Ti2GeSi3 (Amm2) was studied in GGA-PBE, where its atomic volume equals 14.9 A^3/atom. Within rev-vdW-DF2, B2NP (P-6m2) is found to have a crystal density of 2.256 g/cm3, a mean nearest-neighbor separation of 1.688 Å, a unit-cell edge length a of 2.924 Å, a unit cell dimension c of 6.621 Å and an average B-site bond length (3 nearest neighbors) of 1.688 Å.